Calculated properties

r²SCAN+rVV10 run on orthorhombic Br11 Cs1 Nb4 (Pmma, #51) finished: elastic constant (C11) = 81.8 GPa, elastic constant (C12) = 23.8 GPa, elastic constant (C13) = 16.7 GPa, elastic constant (C22) = 77.5 GPa, elastic constant (C23) = 9.4 GPa, elastic constant (C33) = 32.4 GPa
r²SCAN+rVV10 run on tetragonal C1 La2 Sb2 Y2 (I4/mmm, #139) finished: elastic constant (C11) = 144 GPa, elastic constant (C12) = 32.9 GPa, elastic constant (C13) = 38.1 GPa, elastic constant (C33) = 129 GPa, elastic constant (C44) = 18.2 GPa, elastic constant (C66) = 62.1 GPa
DFT-r2SCAN run on orthorhombic Al1 Ga2 La1 Pt1 (Imm2, #44) finished: elastic constant (C44) = 50.3 GPa, elastic constant (C55) = 45.2 GPa, elastic constant (C66) = 46.3 GPa
r²SCAN+rVV10 run on monoclinic Cu2 Sb4 Sr3 (C2/m, #12) finished: elastic constant (C11) = 63.1 GPa, elastic constant (C12) = 33.3 GPa, elastic constant (C13) = 21.3 GPa, elastic constant (C22) = 116 GPa, elastic constant (C23) = 36.8 GPa, elastic constant (C33) = 62.6 GPa
DFT-r2SCAN run on trigonal Ba1 Ca1 In2 Mg2 (P-3m1, #164) finished: elastic constant (C11) = 81.0 GPa, elastic constant (C12) = 19.0 GPa, elastic constant (C13) = 11.2 GPa, elastic constant (C33) = 52.7 GPa, elastic constant (C44) = 17.4 GPa, elastic constant (C14) = 1.5 GPa
r²SCAN+rVV10 run on α-sodium hydroxide (remark: elastically unstable) finished: elastic constant (C44) = 19.0 GPa, elastic constant (C55) = 35.1 GPa, elastic constant (C66) = -11.4 GPa
DFT-r2SCAN run on Zr5Sn3B (P63/mcm) finished: elastic constant (C11) = 231 GPa, elastic constant (C12) = 72.8 GPa, elastic constant (C13) = 54.8 GPa, elastic constant (C33) = 220 GPa, elastic constant (C44) = 82.0 GPa
DFT-r2SCAN run on DyCuGe (P63mc) finished: elastic constant (C11) = 207 GPa, elastic constant (C12) = 65.5 GPa, elastic constant (C13) = 70.8 GPa, elastic constant (C33) = 86.4 GPa, elastic constant (C44) = 73.6 GPa
DFT-r2SCAN run on orthorhombic Al4 Ca1 Ni2 Sc1 (Amm2, #38) finished: elastic constant (C44) = 54.2 GPa, elastic constant (C55) = 57.8 GPa, elastic constant (C66) = 98.8 GPa
r²SCAN+U run on triclinic Co2 Fe3 O24 P6 Te1 (P1, #1) finished: elastic constant (C24) = -7.7 GPa, elastic constant (C25) = -3.3 GPa, elastic constant (C26) = -17.3 GPa, elastic constant (C34) = -8.9 GPa, elastic constant (C35) = -14.4 GPa, elastic constant (C36) = -8.6 GPa
r²SCAN+U run on In2CrF8 (C2/m) (remark: elastically unstable) finished: elastic constant (C46) = -6.5 GPa
DFT-r2SCAN run on orthorhombic B4 Ru1 Yb1 (Pbam, #55) finished: elastic constant (C11) = 485 GPa, elastic constant (C12) = 102 GPa, elastic constant (C13) = 102 GPa, elastic constant (C22) = 487 GPa, elastic constant (C23) = 103 GPa, elastic constant (C33) = 421 GPa
DFT-r2SCAN run on orthorhombic C3 Sc2 V1 (Pbam, #55) finished: elastic constant (C44) = 139 GPa, elastic constant (C55) = 116 GPa, elastic constant (C66) = 149 GPa
DFT-r2SCAN run on orthorhombic Ca1 F6 Sr2 (Immm, #71) finished: elastic constant (C44) = 33.1 GPa, elastic constant (C55) = 44.6 GPa, elastic constant (C66) = 30.2 GPa
r²SCAN+rVV10 run on monoclinic C12H16K2N12O16Zn (C2/m, #12) finished: elastic constant (C11) = 99.8 GPa, elastic constant (C12) = 38.8 GPa, elastic constant (C13) = 8.9 GPa, elastic constant (C22) = 97.0 GPa, elastic constant (C23) = 14.6 GPa, elastic constant (C33) = 33.1 GPa
r²SCAN+U run on monoclinic hexavanadium tridecaoxide (C2/m, #12) finished: elastic constant (C11) = 307 GPa, elastic constant (C12) = 144 GPa, elastic constant (C13) = 95.4 GPa, elastic constant (C22) = 355 GPa, elastic constant (C23) = 100 GPa, elastic constant (C33) = 275 GPa
DFT-r2SCAN run on hexagonal Ti1 Zn6 Zr2 (P6/mmm, #191) finished: elastic constant (C11) = 225 GPa, elastic constant (C12) = 55.0 GPa, elastic constant (C13) = 75.7 GPa, elastic constant (C33) = 147 GPa, elastic constant (C44) = 72.6 GPa
DFT-r2SCAN run on pyrite-type GeN2 finished: elastic constant (C11) = 554 GPa, elastic constant (C12) = 134 GPa, elastic constant (C44) = 280 GPa
DFT-r2SCAN run on hexagonal Ca2 Ir12 Si7 (P-6, #174) finished: elastic constant (C11) = 346 GPa, elastic constant (C12) = 189 GPa, elastic constant (C13) = 186 GPa, elastic constant (C33) = 318 GPa, elastic constant (C44) = 130 GPa
DFT-r2SCAN run on orthorhombic Co2 Ta1 Zr2 (Immm, #71) finished: elastic constant (C11) = 236 GPa, elastic constant (C12) = 151 GPa, elastic constant (C13) = 130 GPa, elastic constant (C22) = 250 GPa, elastic constant (C23) = 110 GPa, elastic constant (C33) = 223 GPa
DFT-r2SCAN run on tetragonal Al4 Nb2 Y1 (I4/mmm, #139) finished: elastic constant (C11) = 213 GPa, elastic constant (C12) = 90.3 GPa, elastic constant (C13) = 65.9 GPa, elastic constant (C33) = 210 GPa, elastic constant (C44) = 82.7 GPa, elastic constant (C66) = 115 GPa
DFT-r2SCAN run on triclinic As2 Ca1 O8 Zn2 (P-1, #2) finished: elastic constant (C24) = 0.9 GPa, elastic constant (C25) = -4.0 GPa, elastic constant (C26) = -10.5 GPa, elastic constant (C34) = 2.6 GPa, elastic constant (C35) = 1.8 GPa, elastic constant (C36) = -12.3 GPa
DFT-r2SCAN run on tetragonal Al1 Hf1 Zn1 Zr1 (I-4m2, #119) finished: elastic constant (C11) = 171 GPa, elastic constant (C12) = 68.4 GPa, elastic constant (C13) = 94.1 GPa, elastic constant (C33) = 149 GPa, elastic constant (C44) = 93.8 GPa, elastic constant (C66) = 12.2 GPa
r²SCAN+rVV10 run on orthorhombic Bi2 Eu1 (Cmcm, #63) finished: elastic constant (C11) = 72.5 GPa, elastic constant (C12) = 22.2 GPa, elastic constant (C13) = 43.7 GPa, elastic constant (C22) = 64.2 GPa, elastic constant (C23) = 27.1 GPa, elastic constant (C33) = 78.7 GPa